Calculated properties

We ran TM on SnGe2SiO8 (space group Immm) and found that its ΔHf is -2.00 eV/atom.